Calculated properties

[LDA] PtNiCu3 (R3m, no. 160), +3% biaxial strain in (0001), no Poisson relaxation: DOS near EF (about ±0.2 eV) = 0.851 states/eV per atom, spin polarization P close to the Fermi level = -40.55 %, maximum site-projected spin moment = 0.376 Bohr magnetons